Computed values

## ordered PtS0.25SeTe0.75 (P1, No. 1)
HSE06 results
density of states within about 0.4 eV of the Fermi level: 0.207 states/eV per atom